orthorhombic PtSi(001) surface (space group Pnma), thickness t = 8.9 Å / GGA-PBEsol / mean distance to the nearest neighbour 2.400 Å / distance between the film's outermost nuclei 7.881 Å / shortest distance between two atoms 2.369 Å
As4S3Se3 (space group Cm), two-dimensional crystal, 2-layer stack / PBE+D3(BJ) / mean distance to the nearest neighbour 2.443 Å / height between the outermost atoms 12.23 Å / mean spacing of the layers 6.547 Å
BeZn2S2Se(11-20) surface (space group P3m1), thickness t = 3.7 Å / r2SCAN meta-GGA / mean distance to the nearest neighbour 2.157 Å / distance between the film's outermost nuclei 2.543 Å / shortest distance between two atoms 2.002 Å
MoSTe (space group P-3m1), sheet, 2 layers / PBE+D3(BJ) / mean distance to the nearest neighbour 2.516 Å / height between the outermost atoms 10.06 Å / mean spacing of the layers 6.815 Å
MnP-type CoAs(001) surface, thickness t = 5.9 Å / GGA-PBE / mean distance to the nearest neighbour 2.325 Å / distance between the film's outermost nuclei 4.733 Å / shortest distance between two atoms 2.289 Å
LaSO (space group Cmce), (110) surface, 8.0 Å film / r2SCAN meta-GGA / mean distance to the nearest neighbour 2.197 Å / distance between the film's outermost nuclei 7.222 Å / shortest distance between two atoms 2.088 Å
SnPtSSe3 (space group Pm), sheet, 2 layers / PBE+D3(BJ) / mean distance to the nearest neighbour 2.505 Å / height between the outermost atoms 8.514 Å / mean spacing of the layers 5.431 Å
GeSi3C3Sn(11-20) surface (space group P3m1), thickness t = 5.0 Å / GGA-PBEsol / mean distance to the nearest neighbour 1.909 Å / distance between the film's outermost nuclei 4.752 Å / shortest distance between two atoms 1.577 Å
TiNbO4(010) surface (space group Cmmm), thickness t = 3.4 Å / GGA-PBE / mean distance to the nearest neighbour 1.954 Å / distance between the film's outermost nuclei 2.549 Å / shortest distance between two atoms 1.945 Å
NiAsSe(001) surface (space group P2_13), thickness t = 5.9 Å / GGA-PBE / mean distance to the nearest neighbour 2.366 Å / distance between the film's outermost nuclei 4.431 Å / shortest distance between two atoms 2.319 Å
ZrN, film, in (10-10) orientation,, ~8 Å thick, outermost Zr replaced by Hf / GGA-PBEsol / mean distance to the nearest neighbour 2.214 Å / height between the outermost atoms 6.810 Å / distance from a replaced site to the nearest atom of the rest of the film 2.171 Å
LiFeAs(100) surface (space group P4/nmm), thickness t = 3.8 Å / GGA-PBE / mean distance to the nearest neighbour 2.428 Å / distance between the film's outermost nuclei 2.209 Å / shortest distance between two atoms 2.356 Å
LaCu2 (space group P6/mmm), (10-11) surface, 13.2 Å film / GGA-PBEsol / mean distance to the nearest neighbour 2.628 Å / distance between the film's outermost nuclei 11.03 Å / shortest distance between two atoms 2.416 Å
ZrTiN2(11-20) surface (space group R-3m), thickness t = 6.2 Å / GGA-PBEsol / mean distance to the nearest neighbour 2.038 Å / distance between the film's outermost nuclei 4.556 Å / shortest distance between two atoms 1.952 Å
pyrite-type CuSe2(001) surface, thickness t = 9.1 Å / GGA-PBEsol / mean distance to the nearest neighbour 2.404 Å / distance between the film's outermost nuclei 7.513 Å / shortest distance between two atoms 2.368 Å
BN (space group Fmm2), two-dimensional crystal, 4-layer stack / rev-vdW-DF2 / mean distance to the nearest neighbour 1.451 Å / height between the outermost atoms 9.910 Å / mean spacing of the layers 3.303 Å
Zr4CP4(100) surface (space group I4/mmm), thickness t = 4.6 Å / GGA-PBEsol / mean distance to the nearest neighbour 2.350 Å / distance between the film's outermost nuclei 2.763 Å / shortest distance between two atoms 1.990 Å
PbSiAs2 (space group R3m), two-dimensional crystal, 2-layer stack / PBE+D3(BJ) / mean distance to the nearest neighbour 2.462 Å / height between the outermost atoms 13.63 Å / mean spacing of the layers 8.716 Å
Ru5Rh2(100) surface (space group C2/m), thickness t = 13.2 Å / r2SCAN meta-GGA / mean distance to the nearest neighbour 2.595 Å / distance between the film's outermost nuclei 12.32 Å / shortest distance between two atoms 2.507 Å
Hf4S3Te3Se2, sheet / GGA-PBE / mean distance to the nearest neighbour 2.648 Å / height between the outermost atoms 3.940 Å / lattice constant a 3.770 Å / lattice constant b 13.11 Å / mean distance from Se to its 3 nearest neighbours 2.688 Å / mean distance from Te to its 3 nearest neighbours 2.901 Å
NaLaOSe(11-20) surface (space group R3m), thickness t = 12.0 Å / GGA-PBE / mean distance to the nearest neighbour 2.460 Å / distance between the film's outermost nuclei 11.39 Å / shortest distance between two atoms 2.156 Å
In2Al2PAs3(010) surface (space group Cm), thickness t = 10.3 Å / GGA-PBEsol / mean distance to the nearest neighbour 2.449 Å / distance between the film's outermost nuclei 8.960 Å / shortest distance between two atoms 2.342 Å
TiS2 (space group P-3m1), sheet, 1 layer / PBE+D3(BJ) / mean distance to the nearest neighbour 2.415 Å / height between the outermost atoms 2.868 Å / lattice constant a 3.366 Å
Zn2Al3 (space group C2/m), (001) surface, 17.9 Å film / GGA-PBEsol / mean distance to the nearest neighbour 2.760 Å / distance between the film's outermost nuclei 16.74 Å / shortest distance between two atoms 2.737 Å